[r²SCAN] CN3Ta2V2 in #156, (11-20) face, slab thickness = 7.8 Å: work function = 3.93 eV
[r²SCAN] CHfN2Nb2 in #107, (110) face, slab thickness = 8.9 Å: work function = 2.90 eV